manganese telluride in Cmc2$_{1}$, No. 36, +0.8% strain applied along the [100] axis | PBEsol+DMFT | largest long-lived d-shell local moment in the paramagnetic state: 4.756 Bohr magnetons | maximum equal-time d-shell moment: 4.781 Bohr magnetons
Hf$_{3}$TiAl$_{2}$C$_{2}$ in P3m1, No. 156 | PBEsol+DMFT | largest long-lived d-shell local moment in the paramagnetic state: 0.035 Bohr magnetons | maximum equal-time d-shell moment: 1.546 Bohr magnetons | quasi-particle mass in units of the bare band mass: 1.033
Pd2Cu in I4/mmm, on the lattice of Au2Cu | PBEsol+DMFT | largest long-lived d-shell local moment in the paramagnetic state: 0.077 Bohr magnetons | maximum equal-time d-shell moment: 0.628 Bohr magnetons | quasi-particle mass in units of the bare band mass: 1.103
FeB$_{2}$O$_{4}$ in C2/c, No. 15 | PBEsol+DMFT (remark: not the ground state) | largest long-lived d-shell local moment in the paramagnetic state: 3.876 Bohr magnetons | maximum equal-time d-shell moment: 3.892 Bohr magnetons
Ta$_{3}$Ru in P4/mmm, No. 123 | PBEsol+DMFT | largest long-lived d-shell local moment in the paramagnetic state: 0.051 Bohr magnetons | maximum equal-time d-shell moment: 1.505 Bohr magnetons | quasi-particle mass in units of the bare band mass: 1.035
cobalt disilicide in I4/mcm, No. 140, P = 6 GPa | PBEsol+DMFT | largest long-lived d-shell local moment in the paramagnetic state: 0.053 Bohr magnetons | maximum equal-time d-shell moment: 1.310 Bohr magnetons | quasi-particle mass in units of the bare band mass: 1.145
CdI2-type vanadium diiodide | PBEsol+DMFT | largest long-lived d-shell local moment in the paramagnetic state: 3.022 Bohr magnetons | maximum equal-time d-shell moment: 3.115 Bohr magnetons
VIr in Cmcm, No. 63 | PBEsol+DMFT | largest long-lived d-shell local moment in the paramagnetic state: 0.186 Bohr magnetons | maximum equal-time d-shell moment: 1.830 Bohr magnetons | quasi-particle mass in units of the bare band mass: 1.237